Calculated properties

CoNbMo₂O₁₀ (P4mm) was studied in PET-OMat-S (machine-learned potential), where its frequency of the lowest Γ-point optical mode (negative values denote imaginary frequencies) equals -60.98 cm-1.
LuSc₂N₃ (Immm) (uniaxial strain ε = +0.8% along [001]) was studied in MACE-MPA-0 (machine-learned potential), where its frequency of the lowest Γ-point optical mode (negative values denote imaginary frequencies) equals 168.9 cm-1.
Hg₄Cr₂As₃I₃ (Pm) (-0.75% (100) biaxial strain) was studied in DFT-PBEsol, where its calculated bandgap equals 0.0 eV.
Within DFT-PBE, TmMn₆Sn₆ (P6/mmm) is found to have an E_form of -0.1 eV per atom.
Within DFT-r2SCAN, HgInGaTe4 (I-4) is found to have a hole effective mass (harmonic mean over directions) of 0.215 m_0, a Voigt–Reuss–Hill shear modulus of 14.76 GPa, a Young's modulus (Voigt–Reuss–Hill average) of 37.54 GPa, an elastic constant C11 of 39.83 GPa and an elastic constant C12 of 16.57 GPa.
Pd₃Mg (I4/mmm) (fixed Pd₃Tl cell) was studied in r2SCAN+SOC, where its average DOS within approximately ±0.2 eV of the Fermi level equals 0.873 states/eV per atom.
Within DFT-PBE, CdPbSSe (R3m) is found to have an E_form of -0.5 eV per atom.
Sr₄Nb₂O₉ (P-3m1) (fixed Ba₄Nb₂O₉ cell) was studied in DFT-r2SCAN, where its conduction-band effective mass equals 0.84 m_0.
Within DFT-PBE, MgCoO₂ (Pmmm) is found to have a magnetic moment per atom of 0.0 μB per atom.
Within DFT-r2SCAN, LiBiO₃ (R-3) is found to have a calculated minimum direct band gap of 1.677 eV. In the lab, LiBiO3 (Pccn) shows an optical gap of 1.8 eV (diffuse reflectance).
SrIn₂ (P6/mmm) was studied in PET-MAD-S 1.6 (machine-learned potential), where its bulk modulus B equals 34 GPa.
Within DFT-PBEsol, Zn₃HgSeSTe₂ (P3m1) is found to have a mass density of 6.130 g/cm^3, an avg. NN distance r_NN of 2.494 Å, a length of lattice vector a of 4.151 Å, a c of 13.85 Å and a Zn-site bond length averaged over the 4 nearest neighbours of 2.524 Å.
h-BN-type MgO was studied in DFT (LDA), where its E_form equals -3.0 eV per atom. Experiment gives MgO (rock salt, Fm-3m) a formation enthalpy of -146 kcal/mol.
Pr₂CN₂O₂ (P-3m1) was studied in DFT-PBE, where its magnetic moment per atom equals 0.6 μB per atom.
Y₂InN₃ (P-3m1) (at p = 10 GPa) was studied in PBE+D3(BJ)-ATM, where its low-frequency dielectric constant equals 36.
In₂AlP₂Sb (I4mm) was studied in PET-OMat-S (machine-learned potential), where its frequency of the lowest Γ-point optical mode (negative values denote imaginary frequencies) equals 38.50 cm-1.